Calculated properties

| Crystal | Space group | System | Theory | Result |
|---|---|---|---|---|
| Ba3Si2As4 | C2/c | - | r²SCAN+rVV10 with HSE06 band edges | n-type pinning energy below the conduction band minimum -0.46 eV |
| Bi2In4S9 | P21/m | (001) surface, ending in Bi over S (out of InS2), S, InS (out of InS2) and In | r²SCAN+rVV10 | specific surface energy 0.6 J/m² |